First-principles data

Zr2TiSSe5 in Cm, at 2 GPa by DFT-LDA => calculated band gap 0.00 eV